Fe9O10 (iron oxide) in P-1 by r2SCAN+U => specific heat at constant volume at 298 K 0.590 kJ/(kg K)
MgMn2O4 in I41/amd by r2SCAN+U => specific heat at constant volume at 298 K 0.654 kJ/(kg K)